- thermal ALD Co from Co(Me-amd)2 with successive O<sub>2</sub> and NH<sub>3</sub> exposures on Co(0001), doses: 10 Pa for 2 s then 100 Pa for 10 s then 100 Pa for 10 s, with 5 s purges, Me-amd: N,N'-dimethylacetamidinate: a mean-field microkinetic model on optB88-vdW//rev-vdW-DF2 (worse than guessing on published processes) (remark: this model missed its lab check; the model has no sink for the precursor's carbon, so any that stays limits growth; saturation is unsure, as dense layers rebuild the surface; self-limited growth) net GPC (Co, 400 °C) 4.7 atoms/nm²